MoW2V (F-43m, #216) was studied in r2SCAN, where its V 3d partial density of states at the Fermi level per eV per V atom equals 0.45, its W 5d partial density of states at the Fermi level per eV per W atom equals 0.28 and its Mo 4d partial density of states at the Fermi level per eV per Mo atom equals 0.35. Ca2Pd2Ga3 (C2/m) was studied in r2SCAN, where its Ca 3d partial density of states at the Fermi level per eV per Ca atom equals 0.27, its Pd 4d partial density of states at the Fermi level per eV per Pd atom equals 0.15, its Ga 4s partial density of states at the Fermi level per eV per Ga atom equals 0.040 and its Ga 4p partial density of states at the Fermi level per eV per Ga atom equals 0.40. U3Cu2Sb3 (P63/mmc) was studied in r2SCAN, where its U 6d partial density of states at the Fermi level per eV per U atom equals 0.26, its U 5f partial density of states at the Fermi level per eV per U atom equals 0.55, its Cu 3d partial density of states at the Fermi level per eV per Cu atom equals 0.049, its Sb 5s partial density of states at the Fermi level per eV per Sb atom equals 0.003 and its Sb 5p partial density of states at the Fermi level per eV per Sb atom equals 0.063. Within r2SCAN, EuYIn2 (P4/mmm) is found to have a Eu 5d partial density of states at the Fermi level per eV per Eu atom of 0.64, a Eu 4f partial density of states at the Fermi level per eV per Eu atom of 0.41, an Y 4d partial density of states at the Fermi level per eV per Y atom of 0.98, an In 5s partial density of states at the Fermi level per eV per In atom of 0.040 and an In 5p partial density of states at the Fermi level per eV per In atom of 0.34. Ir3Y2Ge5 (Cmc21, #36) was studied in r2SCAN, where its Y 4d partial density of states at the Fermi level per eV per Y atom equals 0.36, its Ir 5d partial density of states at the Fermi level per eV per Ir atom equals 0.38, its Ge 4s partial density of states at the Fermi level per eV per Ge atom equals 0.039 and its Ge 4p partial density of states at the Fermi level per eV per Ge atom equals 0.26. Within r2SCAN, Ga3PtPd2Mg3 (P-62m, #189) is found to have a Pd 4d partial density of states at the Fermi level per eV per Pd atom of 0.11, a Pt 5d partial density of states at the Fermi level per eV per Pt atom of 0.14, a Ga 4s partial density of states at the Fermi level per eV per Ga atom of 0.076 and a Ga 4p partial density of states at the Fermi level per eV per Ga atom of 0.38. Tl3Pb2CeTe6 (C2/m) was studied in r2SCAN+rVV10, where its Te 5s partial density of states at the Fermi level per eV per Te atom equals 0.011 and its Te 5p partial density of states at the Fermi level per eV per Te atom equals 0.61. Cu4Zn5Si (C2/m) was studied in r2SCAN, where its Cu 3d partial density of states at the Fermi level per eV per Cu atom equals 0.083, its Zn 3d partial density of states at the Fermi level per eV per Zn atom equals 0.007 and its Si 3p partial density of states at the Fermi level per eV per Si atom equals 0.45. InZn2Hf2 (P4/mbm, #127) was studied in r2SCAN, where its Hf 5d partial density of states at the Fermi level per eV per Hf atom equals 0.59, its Zn 3d partial density of states at the Fermi level per eV per Zn atom equals 0.013, its In 5s partial density of states at the Fermi level per eV per In atom equals 0.011 and its In 5p partial density of states at the Fermi level per eV per In atom equals 0.078. Within r2SCAN, Sn2ZnLa5 (I4/mcm, #140) is found to have a La 5d partial density of states at the Fermi level per eV per La atom of 0.99, a La 4f partial density of states at the Fermi level per eV per La atom of 0.11, a Zn 3d partial density of states at the Fermi level per eV per Zn atom of 0.015, a Sn 5s partial density of states at the Fermi level per eV per Sn atom of 0.019 and a Sn 5p partial density of states at the Fermi level per eV per Sn atom of 0.16. MoTi2C2 (C2/m, #12) was studied in r2SCAN, where its Ti 3d partial density of states at the Fermi level per eV per Ti atom equals 0.58, its Mo 4d partial density of states at the Fermi level per eV per Mo atom equals 1.09 and its C 2p partial density of states at the Fermi level per eV per C atom equals 0.093. HoRh2Si2 (I4/mmm) was studied in r2SCAN, where its Ho 5d partial density of states at the Fermi level per eV per Ho atom equals 0.66, its Rh 4d partial density of states at the Fermi level per eV per Rh atom equals 0.39 and its Si 3p partial density of states at the Fermi level per eV per Si atom equals 0.24. PtGa2Al8 (C2/m) was studied in r2SCAN, where its Pt 5d partial density of states at the Fermi level per eV per Pt atom equals 0.081, its Ga 4s partial density of states at the Fermi level per eV per Ga atom equals 0.075, its Ga 4p partial density of states at the Fermi level per eV per Ga atom equals 0.25 and its Al 3p partial density of states at the Fermi level per eV per Al atom equals 0.20. ZnAgBa2N (P21/m, #11) was studied in r2SCAN+rVV10, where its Ba 5d partial density of states at the Fermi level per eV per Ba atom equals 0.63, its Ag 4d partial density of states at the Fermi level per eV per Ag atom equals 0.030, its Zn 3d partial density of states at the Fermi level per eV per Zn atom equals 0.018 and its N 2p partial density of states at the Fermi level per eV per N atom equals 0.28. γ-Ga was studied in r2SCAN, where its Ga 4s partial density of states at the Fermi level per eV per Ga atom equals 0.065 and its Ga 4p partial density of states at the Fermi level per eV per Ga atom equals 0.22. HfZrSi2 (Pmn21) was studied in r2SCAN, where its Hf 5d partial density of states at the Fermi level per eV per Hf atom equals 0.30, its Zr 4d partial density of states at the Fermi level per eV per Zr atom equals 0.34 and its Si 3p partial density of states at the Fermi level per eV per Si atom equals 0.059. Within r2SCAN, Pd5NiSe8 (F-43m, #216) is found to have a Ni 3d partial density of states at the Fermi level per eV per Ni atom of 1.01, a Pd 4d partial density of states at the Fermi level per eV per Pd atom of 0.39 and a Se 4p partial density of states at the Fermi level per eV per Se atom of 0.48. EuSeO4 (Cmcm) was studied in r2SCAN, where its Eu 5d partial density of states at the Fermi level per eV per Eu atom equals 0.002, its Eu 4f partial density of states at the Fermi level per eV per Eu atom equals 1.40, its Se 4p partial density of states at the Fermi level per eV per Se atom equals 0.002 and its O 2p partial density of states at the Fermi level per eV per O atom equals 0.005. LaAu3Sb2 (P-1) was studied in r2SCAN, where its La 5d partial density of states at the Fermi level per eV per La atom equals 0.20, its La 4f partial density of states at the Fermi level per eV per La atom equals 0.054, its Au 5d partial density of states at the Fermi level per eV per Au atom equals 0.030, its Sb 5s partial density of states at the Fermi level per eV per Sb atom equals 0.027 and its Sb 5p partial density of states at the Fermi level per eV per Sb atom equals 0.14. PdNiBa2N (P4/mmm, #123) was studied in r2SCAN, where its Ba 5d partial density of states at the Fermi level per eV per Ba atom equals 0.28, its Ni 3d partial density of states at the Fermi level per eV per Ni atom equals 0.55, its Pd 4d partial density of states at the Fermi level per eV per Pd atom equals 0.15 and its N 2p partial density of states at the Fermi level per eV per N atom equals 0.32. Ni5Ir2Ga (Fmmm) was studied in r2SCAN, where its Ni 3d partial density of states at the Fermi level per eV per Ni atom equals 1.04, its Ir 5d partial density of states at the Fermi level per eV per Ir atom equals 1.17, its Ga 4s partial density of states at the Fermi level per eV per Ga atom equals 0.049 and its Ga 4p partial density of states at the Fermi level per eV per Ga atom equals 0.26. Within r2SCAN, Zn3CoHf (P21/m, #11) is found to have a Hf 5d partial density of states at the Fermi level per eV per Hf atom of 0.49, a Co 3d partial density of states at the Fermi level per eV per Co atom of 0.51 and a Zn 3d partial density of states at the Fermi level per eV per Zn atom of 0.007. Within r2SCAN, In3Gd (Pm-3m, #221) is found to have a Gd 5d partial density of states at the Fermi level per eV per Gd atom of 0.53, a Gd 4f partial density of states at the Fermi level per eV per Gd atom of 0.083, an In 5s partial density of states at the Fermi level per eV per In atom of 0.12 and an In 5p partial density of states at the Fermi level per eV per In atom of 0.26. Within r2SCAN, Co3As (Cmcm, #63) is found to have a Co 3d partial density of states at the Fermi level per eV per Co atom of 0.55, an As 4s partial density of states at the Fermi level per eV per As atom of 0.026 and an As 4p partial density of states at the Fermi level per eV per As atom of 0.26. PdSrBaSi3 (Fmmm, #69) was studied in r2SCAN, where its Ba 5d partial density of states at the Fermi level per eV per Ba atom equals 0.44, its Sr 4d partial density of states at the Fermi level per eV per Sr atom equals 0.50, its Pd 4d partial density of states at the Fermi level per eV per Pd atom equals 0.31 and its Si 3p partial density of states at the Fermi level per eV per Si atom equals 0.52. Within r2SCAN, Sn4Pd15Y (P4/mmm, #123) is found to have an Y 4d partial density of states at the Fermi level per eV per Y atom of 0.15, a Pd 4d partial density of states at the Fermi level per eV per Pd atom of 0.090, a Sn 5s partial density of states at the Fermi level per eV per Sn atom of 0.012 and a Sn 5p partial density of states at the Fermi level per eV per Sn atom of 0.12. Within r2SCAN, TaZr2HfN (P4/mmm, #123) is found to have a Hf 5d partial density of states at the Fermi level per eV per Hf atom of 0.43, a Zr 4d partial density of states at the Fermi level per eV per Zr atom of 0.45, a Ta 5d partial density of states at the Fermi level per eV per Ta atom of 0.92 and a N 2p partial density of states at the Fermi level per eV per N atom of 0.029. Within r2SCAN+rVV10, Sn4PdS3 (Pm, #6) is found to have a Pd 4d partial density of states at the Fermi level per eV per Pd atom of 0.16, a Sn 5s partial density of states at the Fermi level per eV per Sn atom of 0.058, a Sn 5p partial density of states at the Fermi level per eV per Sn atom of 0.15 and a S 3p partial density of states at the Fermi level per eV per S atom of 0.062. Mg2Zn3 (Fdd2) was studied in r2SCAN, where its Zn 3d partial density of states at the Fermi level per eV per Zn atom equals 0.006. Within r2SCAN, IrLa2Ge3 (Pmm2, #25) is found to have a La 5d partial density of states at the Fermi level per eV per La atom of 0.52, a La 4f partial density of states at the Fermi level per eV per La atom of 0.089, an Ir 5d partial density of states at the Fermi level per eV per Ir atom of 0.61, a Ge 4s partial density of states at the Fermi level per eV per Ge atom of 0.028 and a Ge 4p partial density of states at the Fermi level per eV per Ge atom of 0.31. Within r2SCAN, Ga2Co5Mn (I4/mmm, #139) is found to have a Mn 3d partial density of states at the Fermi level per eV per Mn atom of 0.27, a Co 3d partial density of states at the Fermi level per eV per Co atom of 0.23, a Ga 4s partial density of states at the Fermi level per eV per Ga atom of 0.029 and a Ga 4p partial density of states at the Fermi level per eV per Ga atom of 0.15. Ga2Cu3Ca2 (C2/m, #12) was studied in r2SCAN, where its Ca 3d partial density of states at the Fermi level per eV per Ca atom equals 0.41, its Cu 3d partial density of states at the Fermi level per eV per Cu atom equals 0.098, its Ga 4s partial density of states at the Fermi level per eV per Ga atom equals 0.024 and its Ga 4p partial density of states at the Fermi level per eV per Ga atom equals 0.56.